First-principles data

Q: What does DFT (PBEsol) give for tetragonal Fe₂Co₉Cu [P4/mmm, no. 123]?
A: The ΔEf is 0.06 eV per atom.